{"compound": "Ni2CuAl", "space_group": "I4/mmm", "system": "(100) surface, 3.7 Å film", "method": "LDA", "remark": "doubtful: it includes the strain energy of another functional's geometry", "surface energy σ [J m⁻²]": 2.38}
{"compound": "Rh-Sn compound Rh₃Sn", "space_group": "#221", "method": "WC", "density of states within about 0.4 eV of the Fermi energy [states/eV per atom]": 1.107}
{"compound": "Li₃PS₂O₂", "space_group": "#42", "method": "LDA", "remark": "doubtful: it relaxed to a cell whose proportions differ from the given one's by over 8%", "hole effective mass (harmonic mean over directions) [m_e]": 1.020, "highest Gamma-point phonon wavenumber of the calculated cell [cm⁻¹]": 992.6}
{"compound": "Zr₃InCN", "space_group": "#164", "system": "neutral vacancy on the N sublattice, 36-atom cell", "method": "r²SCAN", "density of states within about 0.4 eV of the Fermi energy [states/eV per atom]": 0.362}
{"compound": "BaAgSbSe3", "space_group": "P21/m", "system": "(110) surface, 11.3 Å film", "method": "HISS+SOC", "ionization energy [eV]": 4.80}
{"compound": "Cd₅Se₄Te", "space_group": "#82", "method": "PET-OMat-S (machine-learned potential)", "bulk modulus K [GPa]": 42}
{"compound": "TaNbP2", "space_group": "C2", "system": "Zr substituting for Ta (site 2 of 2), 1 in 9", "method": "PBEsol", "substitution energy E_sub [eV]": -0.39}
{"compound": "Mg-Pd-Ag-Au compound MgPdAg₄Au₂", "space_group": "#69", "method": "PBEsol", "density of states within about 0.4 eV of the Fermi energy [states/eV per atom]": 0.328, "E_mix (ref. MgPdAu₆ and MgPdAg₆, both I4/mmm) [meV per atom]": 1.284}
{"compound": "NbMo2N3", "space_group": "P6322", "method": "LDA", "remark": "doubtful: it includes the strain energy of another functional's geometry", "E_mix (ref. MoN and NbN, both P63/mmc) [meV per atom]": -10.04}
{"compound": "high-pressure uranium trioxide", "system": "H replacing O (site 1 of 3), 1 in 24", "method": "PBEsol", "lattice parameter a [angstrom]": 5.192, "lattice constant b [angstrom]": 5.469, "cell length c [angstrom]": 7.371, "average nearest-neighbor distance at the doped site [angstrom]": 2.083, "ΔV_atom/V_atom [%]": -0.816}
{"compound": "Cs-K-Cd-Pb compound CsKCdPb", "space_group": "#40", "method": "PBEsol", "formation enthalpy [eV atom⁻¹]": -0.16}
{"compound": "lanthanum gold bromide (La₄AuBr₅)", "space_group": "#12", "system": "(010) surface, 4.1 Å film", "method": "HSE06", "CBM depth below vacuum [eV]": 2.64}